DFT results

According to DFT (r2SCAN), a Ga atom (with a share of the trapped electrons; neighbours O at 1.87, 1.93 and 1.98 Å; nearest metal Zn at 2.39 Å; 4.47 Å from the defect) at interstitial H (charge -1; as a hydroxyl; nearest metals Ga at 2.4 Å, Zn at 2.5 Å, Zn at 2.6 Å, In at 2.7 Å and In at 2.8 Å) in melt-quenched amorphous InGaZnO4 (quench rate 3 K/ps) (remark: not checked against measurements; a learned potential made the glass; metals trap two of the electrons, and in HSE06 such forms are almost never as stable as charge +1; includes a lasting rearrangement of the glass; without the cell's charged background, about 0.2 eV higher per unit of positive charge; with the core hole its sign may differ) has an initial-state Ga 1s binding-energy shift (relative to its element's mean in the defect-free film) of 0.30 eV and an initial-state Ga 1s binding-energy shift (relative to the same atom without the defect) of -0.02 eV.

According to DFT (PBEsol), O on the C site (O(C)) in rock-salt TiC (remark: not checked against measurements) has a change in formation energy at a hydrostatic volume change of -1.5% of -16 meV, a change in formation energy at a hydrostatic volume change of +1.5% of 15 meV, a change in formation energy at -2% biaxial strain in the (001) plane of -41 meV, a change in formation energy at +2% biaxial strain in the (001) plane of 23 meV, a change in formation energy at -1% strain under uniaxial stress along [100] of -8 meV and a change in formation energy at +1% strain under uniaxial stress along [100] of 5 meV.

According to harmonic transition-state theory on optB88-vdW//rev-vdW-DF2, MoCl5* dissociation to MoCl4* + Cl* on C2H5/Mo(110) with 3.6 C2H5 species/nm² (A = 1.12 nm²) (remark: the same calculation in rev-vdW-DF2 missed its lab check on clean surfaces' barriers; only an estimate, as no saddle converged; may be too fast, as any rise to the separated fragments isn't counted; further bonds break past the saddle) has a log10 of the reaction probability per collision from the gas (300 °C, if the layer doesn't block it) of 0.0.

According to RPA@PBEsol//r2SCAN+rVV10, EtSH adsorbed on a free monolayer of MoS2 (molecular adsorbate, areal density 0.72 nm⁻²) (remark: not checked against measurements) has an adsorption energy (negative if bound) of -0.25 eV.

According to ωB97X-D3(BJ), gaseous GeMe2(OMe) (name: methoxodimethylgermanium) has a highest Hirshfeld spin population on one methyl ligand of 0.11 and a Hirshfeld spin population on the methoxo ligand of 0.11.

According to rev-vdW-DF2, Rh(111) with a 1,5-cyclooctadiene adlayer (1.01 nm² cell, cod: 1,5-cyclooctadiene) (remark: not checked against measurements; a forced packing, past saturation) has a mean adsorption energy per adsorbate (negative if bound) (4.0 per nm²) of -1.05 eV.

According to binary-encounter-Bethe (BEB) theory on Hartree-Fock orbitals with an ωB97M-V threshold, gaseous ZrF4(PH3) (name: tetrafluoro(phosphine)zirconium) (remark: not checked against measurements; Hartree-Fock's electronic state may differ from DFT's) has a total electron-impact ionization cross section at 100 eV of 10.8 Å², a total electron-impact ionization cross section at 200 eV of 9.54 Å², a total electron-impact ionization cross section at 500 eV of 6.13 Å² and a total electron-impact ionization cross section at 1000 eV of 3.86 Å².

According to r2SCAN+rVV10 on rescaled rev-vdW-DF2 geometries, P in place of one N atom 4.8 Å below the N-terminated ε-TaN(10-11) surface (remark: the same calculation in rev-vdW-DF2 missed its lab check on pure metals) has a substitution energy (P taken from gaseous PH3 minus 3/2 H2, N returned to gaseous NH3 minus 3/2 H2) of 3.27 eV.